DFT results

β-Si₃N₄(0001) terminated with 6.0 NH₂ and 6.0 NH groups per nm², reaction N-H* + Hf(OtBu)4 → N-Hf(OtBu)3* + tBuOH (first ligand exchange), 1.50 nm² cell by HSE06-D3(BJ)//r2SCAN+rVV10 (remark: r2SCAN+rVV10 missed its lab check on barriers) -> forward reaction barrier from the adsorbed state 0.89 eV, transition-state energy relative to the separated reactants -0.11 eV, reverse barrier height with respect to the products in their adsorbed state 0.41 eV, ΔE‡_overall, largest rise from any state to a subsequent one, desorption step included 0.89 eV